When an In atom (bonded to 5 O at 2.08 to 2.16 Å) in amorphous ternary oxide containing indium and zinc in a mole ratio of 5 to 1 (defect-free, melt-quenched sample 3) is calculated with r2SCAN with semicore states (remark: such values missed their lab check, which had only other elements; a learned potential made the glass), the ¹¹⁵In nuclear quadrupole coupling constant (C_Q) is -265 MHz.

When an In atom (bonded to 6 O at 2.12 to 2.40 Å) in amorphous ternary oxide containing indium and zinc in a mole ratio of 2 to 1 (defect-free, melt-quenched sample 4) is calculated with LAK on r2SCAN geometries (remark: such values missed their lab check, which had only other elements; a learned potential made the glass), the ¹¹⁵In nuclear quadrupole coupling constant (C_Q) is -224 MHz.